DFT results

According to r2SCAN+rVV10, rhombohedral InCdTeI in R3m has a theoretical band gap of 1.01 eV.
At the DFT-r2SCAN level, tetragonal Pr₂BaTe₂F₄ in I4/mmm (remark: 4f levels left out) shows a theoretical band gap of 1.15 eV.
According to r2SCAN+rVV10, Pr2Pt2O7 in Fd-3m has a bulk modulus of 204 GPa.
According to DFT-r2SCAN, a (11-21)-oriented surface of hexagonal AuAg₄Sr in P-6m2 has a surface energy of 0.84 J/m².